second transition state in the aqueous cleavage of the Si-H bond of Si-H on the dimer of a nine-atom cage cut from Si(100) and capped with H (a cluster model of silicon) by NH2O⁻, 3 further explicit waters, etchant at 1 mol/L, associative path; at this point: Si-H breaks and H transfer by ωB97M-V/SMD//B3LYP-D4 => Si-H Wiberg bond order (bond to the leaving group) 0.04, intrinsic atomic orbital charge on the central Si 0.53 e, intrinsic atomic orbital charge on the leaving H -0.40 e
periclase (magnesium monoxide), complex of the O vacancy and Ga replacing Mg, charge 0, spin 1/2, about C4v symmetry, nucleus: Ga with 5 O at 2.23 to 2.34 Å, part of the defect and with the most spin by DD-PBE0 on HSE06 geometries (remark: the isotropic part lacks core polarization) => isotropic ⁶⁹Ga hyperfine coupling a 5705 MHz, axial ⁶⁹Ga hyperfine coupling b (A∥ = a + 2b) -8.33 MHz
an N vacancy with added H near the interface of Si3N4 on the polar faces of GaN, 3.9 Å into the GaN from interface 1, the Ga face, (0001), of GaN against Si3N4 by r²SCAN (remark: one site in one model; the passivant doesn't stay bonded at the defect; the same calculation in HSE06 missed its lab check) => transition level above valence band of GaN (+2/0) 1.48 eV
Ca-Hf co-doped wurtzite Al$_{0.67}$Sc$_{0.33}$N with 4.17% Ca and 4.17% Hf on the cation sites, stress-free, one quasi-random Al28Sc16Hf2Ca2N48 cell, single domain by r²SCAN (remark: the same calculation in r2SCAN+rVV10 missed its lab check) => piezoelectric constant d33 25.1 pm/V, piezoelectric constant d31 -9.2 pm/V, piezoelectric constant d15 -2.6 pm/V, piezoelectric constant d33,f of a clamped film (along c) 12.71 pm/V
the reactant complex of the gas-phase protolysis W(CH3)4(OH)2 + H2O → W(CH3)3(OH)3 + CH4, singlet by ωB97X-D3(BJ) => H-C distance (bond that the reaction forms) 2.90 Å, H-C Mayer bond order (bond that the reaction forms) 0.00
ordered Hf$_{0.5}$Zr$_{0.5}$O$_{2}$ (Pc), complex of Ta replacing Hf and Mg replacing Hf, polar orthorhombic phase, Hf and Zr in alternate (001) planes, charge 0, spin 1/2, about C1 symmetry, nucleus: Mg with 6 O at 2.08 to 2.29 Å, part of the defect, 2.1 Å from the atom with the most spin by r2SCAN on HSE06 geometries => quadrupole coupling eQVzz/h of ²⁵Mg 4.58 MHz, net spin on the atom (in its Voronoi cell) -0.005 electrons
the product complex of the gas-phase ligand exchange RhF6 + TiCl4 → RhClF5 + TiCl3F, quartet by PW6B95-D3(BJ)//ωB97X-D3(BJ) (remark: not checked against measurements) => enthalpy at 298 K relative to the separated reactants -216.1 kJ/mol
elementary step Ni(CH$_{2}$CHCH$_{2}$)$_{2}$* + * → Ni(CH$_{2}$CHCH$_{2}$)* + CH$_{2}$CHCH$_{2}$* on Al-terminated Ni$_{2}$Al$_{3}$(10$\bar{1}$1) by harmonic transition-state theory on rev-vdW-DF2 (remark: this method missed its lab check on barriers) => log10 of the forward rate constant in s⁻¹ (200 °C) 10.1, log10 of the forward rate constant in s⁻¹ (300 °C) 10.5, log10 of the forward rate constant in s⁻¹ (400 °C) 10.8, log10 of the backward rate constant in s⁻¹ (300 °C, per site at unit coverages) 3.2, log10 of the reaction probability per collision from the gas (300 °C) 0.0
rutile germanium(IV) oxide, Cu replacing Ge, charge +1, spin 2, about C2v symmetry, nucleus: O with 2 Ge at 1.86 Å and 1 Cu at 1.94 Å, 1.94 Å from the atom with the most spin, mean of 2 alike by HSE => isotropic ¹⁷O hyperfine coupling a -20.4 MHz, axial ¹⁷O hyperfine coupling b (A∥ = a + 2b) -5.70 MHz, quadrupole coupling eQVzz/h of ¹⁷O 8.30 MHz, field-gradient asymmetry η 0.10, net spin on the atom (in its Voronoi cell) 0.153 electrons, net s spin on the atom (in its PAW sphere) 0.011 electrons
amorphous In-Ga-Zn oxide (In:Ga:Zn = 1:1:2), Zn atom (neighbours O at 1.90 and 1.95 Å; nearest metal Ga at 2.82 Å; 1.78 Å from the defect) at an O vacancy with one H 3.4 Å away (charge 0; as H on metal; the missing O was bonded to 1 Ga and 3 Zn; the metals nearest to the vacant site are Zn at 1.8 Å, Ga at 1.8 Å, Zn at 2.9 Å, Zn at 3.4 Å and Zn at 3.4 Å) by r²SCAN (remark: not checked against measurements; a learned potential made the glass; the isotropic part lacks core polarization; this form is never the stable one in HSE06) => isotropic ⁶⁷Zn hyperfine coupling 263 MHz, principal ⁶⁷Zn hyperfine value (smallest in size) 250 MHz, principal ⁶⁷Zn hyperfine value (middle in size) 257 MHz, principal ⁶⁷Zn hyperfine value (largest in size) 282 MHz
cubic Y2O3 (Ia-3), Ge on Y's site next to interstitial H, charge -1, spin 1/2, on the Y site with 6 O at a mean 2.28 Å, about C1 symmetry, nucleus: O with 1 Ge at 1.93 Å and 3 Y at 2.24 to 2.41 Å, 1.93 Å from the atom with the most spin by HSE (remark: this charge is never the stable one) => principal ¹⁷O hyperfine value (smallest in size) 4.27 MHz, principal ¹⁷O hyperfine value (middle in size) 4.97 MHz, principal ¹⁷O hyperfine value (largest in size) -19.1 MHz, core-polarization part of the isotropic ¹⁷O hyperfine coupling 5.88 MHz
HF-modified α-Al$_{2}$O$_{3}$(1$\bar{1}$02) (6.6 molecules/nm² adsorbed on the bare surface), 1.22 nm² cell by HSE06//r2SCAN+rVV10 => shift of the vacuum level from the unmodified surface (against the potential deep in the slab) 2.16 eV
Mo3Al (Pm-3n), Sc migration by the vacancy mechanism, on Mo's site, paired with a vacancy of Mo by PBEsol on r2SCAN geometries (remark: the same calculation in r2SCAN missed its lab check; an upper bound) => activation energy of diffusion at a fixed vacancy concentration 3.19 eV
clean (100) face of germanium with p(2×2)-ordered buckled dimers, band of the C-H stretch of CH3 bonded to N (the 2nd highest in wavenumber of 3 such; 2 modes per cell) at the reacting site after the step Hf(NMe2)4 → Hf(NMe2)3* + NMe2*, 1.3 nm² cell by GGA-PBEsol (remark: not checked against measurements; another conformer than in r2SCAN+rVV10; the product may have lower forms) => infrared intensity (per cell, field normal to the surface) 2.6 km/mol
bare GaAs(110), surface Ga atom (bonded to 3 As, and to O of the adsorbate; 0.4 Å below the adsorbate-free surface's top heavy atom; one of 3 alike) beside reacted N2O (split into N2 (with no bond to the surface) and O (on Ga)), coverage 0.74 per nm² by HSE06 ΔSCF on r2SCAN+rVV10 geometries (remark: its lab check passed, but had no case like this; other products may be lower) => core-level Ga 2p3/2 binding-energy shift (relative to the substrate's own line) 0.05 eV
amorphous Ga-Zn-O with Ga:Zn = 2:1, O atom (bonded to 2 Ga and 1 Zn; 3.99 Å from the defect) at an O vacancy with one H 3.5 Å away (charge -1; as H on metal; the missing O was bonded to 2 Ga and 1 Zn; the metals nearest to the vacant site are Ga at 1.3 Å, Ga at 1.8 Å, Zn at 2.1 Å, Ga at 3.2 Å and Ga at 3.5 Å) by r²SCAN (remark: not checked against measurements; a learned potential made the glass; metals trap two of the electrons; without the cell's charged background, about 0.2 eV higher per unit of positive charge; with the core hole its sign may differ) => initial-state O 1s binding-energy shift (relative to its element's mean in the defect-free film) -0.52 eV, initial-state O 1s binding-energy shift (relative to the same atom without the defect) -0.26 eV
an O vacancy with added 2 H near the interface of HfO2 on Si(001), 2.7 Å into the amorphous HfO2 from interface 1, the upper (001) face of Si against HfO2 by TASK (remark: one site in one model; one charge is only metastable; the same calculation in HSE06 missed its lab check) => transition level above valence band of Si (+2/+1) 2.00 eV, transition level above valence band of Si (+1/0) -0.69 eV
Ir(EtCp)(cod) adsorbed on Ir(211) precovered with 7.7 CO per nm², 1.82 nm² cell, cod: 1,5-cyclooctadiene by rev-vdW-DF2 => net Bader charge on the adsorbate 0.51 e, work function change on adsorption -1.44 eV, highest harmonic wavenumber of the adsorbate 3190 cm-1
amorphous Ga-Zn oxide (Ga:Zn = 1:1), Ga atom (bonded to 4 O; 3.67 Å from the defect) at interstitial H (charge +1; as a hydroxyl; nearest metals Zn at 2.2 Å, Ga at 2.3 Å, Zn at 2.4 Å, Zn at 2.6 Å and Ga at 2.6 Å) by r²SCAN (remark: such values missed their lab check; a learned potential made the glass; the sign means little, as η is near 1) => quadrupole coupling C_Q of ⁷¹Ga -12.6 MHz, field-gradient asymmetry η 0.91
Cl interstitial in 1:4:1 (In:Ga:Zn) amorphous In-Ga-Zn oxide, at a site where it rests at charge -1 as a chloride ion, with Cl bonded to Zn at 2.50 Å, In at 2.60 Å, Zn at 2.66 Å, Fermi level at the conduction band minimum, against ½Cl2 by HISS (remark: a learned potential made the glass; not checked against measurements; one site in one model) => formation energy (charge -1) -1.66 eV
trigonal Ta$_{2}$N (tantalum heminitride) (P$\bar{3}$1m), interstitial He diffusion by PBEsol on rescaled r2SCAN geometries (remark: not checked against measurements; reaching this path from the most stable site may cost more) => migration barrier for diffusion within the (001) plane (without zero-point energy) 0.25 eV, migration barrier for diffusion within the (001) plane (with zero-point energy from r2SCAN) 0.22 eV
monoclinic zirconium(IV) oxide, Ga replacing Zr, net spin 2 μB at charge +1 and 1 μB at charge 0, in a metastable form at charge +1 by HSE (remark: the same atoms are lower as another defect; the host also self-traps holes; from an extrapolated curve; such barriers missed their lab check, and real ones can be far lower) => classical capture barrier from the configuration-coordinate curves (hole capture at charge 0) 0.07 eV, Marcus capture barrier (hole capture at charge 0) 0.09 eV
bilayer of WSiGeN4 (N-Si-N-W-N-Ge-N from the bottom) on WSi2N4 in AbBcBbA AbBcBbA stacking, sites lettered from the bottom, anions in capitals, strained to a common lattice by rev-vdW-DF2 (remark: not checked against measurements) => energy relative to AbBcBbA BcCaCcB stacking 60.41 meV per unit cell, interlayer spacing between the facing atomic planes 3.497 Å, electrostatic potential step (vacuum above minus below) -545.0 mV
unsupported 6-cation-layer ZrO$_{2}$ (001) slab cleaved from the monoclinic P21/c phase, 2×1 cell, bare, doped with 1 Nb for Zr and 1 N for O per 54 Å² cell, dopants in the second cation layer by r2SCAN+rVV10 (remark: not checked against measurements; the k-mesh can miss a band edge) => ionisation energy (face near the dopants) 8.01 eV, ionisation energy (far face) 7.86 eV, electron affinity (face near the dopants) 4.23 eV, electron affinity (far face) 4.08 eV, calculated band gap (counting any surface states) 3.8 eV
amorphous In-Ga-Zn oxide (In:Ga:Zn = 1:3:2), O atom (neighbours Ga at 1.87 Å (which has 4 O), Ga at 2.05 Å (3 O), In at 2.23 Å (6 O), In at 2.23 Å (6 O); 3.35 Å from the defect) at an O vacancy holding one H (charge -1; as H on metal; the missing O was bonded to 2 Ga and 1 Zn; nearest metals Ga at 1.6 Å, Zn at 1.7 Å, Ga at 1.9 Å, Ga at 2.9 Å and Zn at 3.4 Å) by r²SCAN (remark: such values missed their lab check; a learned potential made the glass; it may ionize in a larger cell; metals trap two of the electrons, and in HSE06 such forms are almost never as stable as charge +1) => quadrupole coupling C_Q of ¹⁷O -2.06 MHz, field-gradient asymmetry η 0.43
Al2O3 on Si(001), Si atom (bonded to 4 Si at 2.35 to 2.37 Å; 4.1 Å from the defect's centre; 8.6 Å into the Si from the interface) at interstitial H (charge +1; 7.8 Å into the Si from the interface) in a stack by r2SCAN ΔSCF on HSE06 geometries (remark: atoms' shifts narrowly missed their lab check; one small model of the interface; the frozen core made Si's shifts 12% too large in test molecules) => core-level Si 2p binding-energy shift (relative to the mean line inside the Si without the defect) 0.40 eV
ZrHBr₃* on Al-terminated D0₂₃ (tI16) ZrAl₃(110) by rev-vdW-DF2 => net Bader charge on the adsorbate -1.39 e, work function change on adsorption (one adsorbate per 1.47 nm²) 0.15 eV, highest harmonic wavenumber of the adsorbate 1292 cm-1
orthorhombic MoN (molybdenum mononitride) (Pnma), interstitial Ar diffusion, at rest Ar takes a site of N and pushes that atom out, in the fastest direction, along [010], under 1 bar of Ar, as if the solution stayed dilute and no compound formed by r2SCAN+rVV10 + harmonic transition-state theory on rescaled r2SCAN geometries and vibrations (remark: not checked against measurements; the defect's cell may have distorted, which slightly raises its energy; the small cell strains the interstitial, raising its energy; the barrier along one axis is at rougher settings; one hop wasn't confirmed by a DFT saddle, so a barrier may be higher) => log10 of the permeability in atoms/(m s) (100 °C) -187.7, log10 of the permeability in atoms/(m s) (400 °C) -97.6, log10 of the permeability in atoms/(m s) (800 °C) -55.8
first intermediate in the aqueous cleavage of the Ge-Ge bond of Ge(GeH3)(OH)F-GeH3 (a cluster model of germanium) by HF, 3 further explicit waters, etchant at 1 mol/L, associative path; at this point: adduct by ωB97M-V/SMD//B3LYP-D4 => Ge-Ge Wiberg bond order (bond to the leaving group) 0.93, intrinsic atomic orbital charge on the central Ge 0.99 e, intrinsic atomic orbital charge on the leaving Ge 0.25 e
an O vacancy near the interface of SiO2 on Si(001) (model 3), 0.4 Å into the amorphous SiO2 from interface 1, at a site bonded to 2 Si by HISS (remark: one site in one model; shallow levels aren't counted) => stable charge across the gap of Si 0.00 e
tetragonal ZrSiO$_{4}$ (zirconium(IV) silicate) (I4$_{1}$/amd), complex of a H interstitial defect and La replacing Zr, charge +1, spin 1/2, about C1 symmetry, nucleus: O with 1 Si at 1.60 Å, 1 Zr at 2.19 Å and 1 La at 2.40 Å, 2.6 Å from the atom with the most spin by HSE (remark: this charge is never the stable one) => principal ¹⁷O hyperfine value (smallest in size) 4.74 MHz, principal ¹⁷O hyperfine value (middle in size) 5.01 MHz, principal ¹⁷O hyperfine value (largest in size) -14.4 MHz, core-polarization part of the isotropic ¹⁷O hyperfine coupling 5.21 MHz
reaction WOCl4(g) + 8/17 (CH3)3CNH2(g) → W(s) + 5/17 CH3CCH(g) + CO(g) + 4/17 N2(g) + 4 HCl(g) by optB88-vdW//rev-vdW-DF2 (remark: this method missed its lab check, putting depositions too far uphill) => electronic reaction energy 4.89 eV, reaction free energy with each gas at 1 bar (200 °C) 1.64 eV, reaction free energy with each gas at 1 bar (300 °C) 1.07 eV, reaction free energy with each gas at 1 bar (400 °C) 0.50 eV